Calculated properties

Task: estimate the r²SCAN result for the 99Ru Mössbauer effect in CaV2Ru3 [P4/mmm, No. 123].
Answer: mean IS (vs. metallic Ru) 0.03 mm/s